First-principles data

We ran MACE-MPA-0 (machine-learned potential) on KLuO2 [P63/mmc] and found that its VRH shear modulus G is 51.04 GPa, its polycrystalline Young's modulus (Hill) is 127.9 GPa, its elastic stiffness c11 is 190.6 GPa, its elastic stiffness c12 is 54.57 GPa, its elastic stiffness c13 is 31.29 GPa and its elastic stiffness c33 is 167.2 GPa.
When a neutral Y vacancy (VY) in Sr2YAgSe4 [P2/m] (32-atom cell, chemical potentials of the pure elements) is calculated with MACE-MPA-0 (machine-learned potential), the formation enthalpy is 5.94 eV.
When Sn6SiO8 [F-43m] is calculated with MACE-MPA-0 (machine-learned potential), the VRH shear modulus G is 11.03 GPa, the polycrystalline Young's modulus (Hill) is 28.88 GPa, the elastic stiffness c11 is 32.33 GPa, the elastic stiffness c12 is 21.57 GPa, the elastic stiffness c44 is 17.77 GPa and the Poisson's ratio (Voigt–Reuss–Hill average) is 0.309.
We ran HISS on neutral interstitial H (H_i) in Hf3ZrC4 [P4/mmm] (simulation box of 32 atoms) and found that its DOS within ~0.4 eV of EF is 0.088 states/eV per atom.
When a neutral Ta vacancy (Vac_Ta) in TaV2Ru [F-43m] (simulation box of 32 atoms) is calculated with HISS, the DOS within ~0.4 eV of EF is 0.554 states/eV per atom.
We ran HSE06 on the (100) surface plane of wurtzite-derived orthorhombic zinc tin nitride [Pna21] (t_film = 8.8 Å) and found that its ionization potential (IP) is 5.56 eV.
When a B dopant on a C site (BC) in rock-salt thorium monocarbide [Fm-3m] (on 1 of 16 sublattice sites) is calculated with r2SCAN, the substitution energy is 1.15 eV.
We ran r2SCAN on a neutral Si antisite on the Zn site (SiZn) (4-fold site) in Ba3Zn4Si4 [Immm] (simulation box of 33 atoms) and found that its DOS within ~0.4 eV of EF is 0.327 states/eV per atom.
We ran r2SCAN on the (101) surface plane of tetragonal gadolinium niobate (t_film = 14.2 Å) and found that its specific surface energy is 1.19 J/m2.
We ran HSE06 on the (100) surface plane of MgAg2GeSe4 [I-4] (t_film = 8.9 Å) and found that its CBM depth below vacuum is 4.37 eV.
We ran r2SCAN on a W dopant on a Mo site (W_Mo) (8-fold site) in V4Mo3Co [P4/mmm] (on 1 of 12 sublattice sites) and found that its substitution energy is 0.10 eV.
We ran PBEsol on TaMo2C2 [P4/mbm] and found that its mean atomic volume is 11.2 A^3/atom.
We ran r2SCAN+rVV10 on Hg substituting for Zn in MgRh4ZnGa2 [P4/mmm] (1 in 4) (remark: doubtful: it includes the strain energy of another functional's geometry) and found that its substitution energy is 1.83 eV.
We ran r2SCAN on a Fe dopant on a Ti site (FeTi) (site 2 of 2) in HfTi2SiO8 [Cmm2] (on 1 of 4 sublattice sites) and found that its net spin magnetic moment per cell is 4 Bohr magnetons and its largest on-site spin moment is 3.217 Bohr magnetons.
We ran HSE06 on AgZn2GaO4 [Fmm2] and found that its mean atomic volume is 12.8 A^3/atom.
When the (100) surface plane of Rb3AuSn4 [Pmmn] (t_film = 14.1 Å) is calculated with r2SCAN, the CBM depth below vacuum is 2.52 eV.